DFT results

Compound, Space group, Case, Functional, Change in volume [%]
trigonal MgZn5S4Se2, P3m1, external pressure of 1 GPa, HSE06, -1.379
trigonal Ba3Au2Zn2P4, P-3m1, external pressure of 4 GPa, r²SCAN, -5.327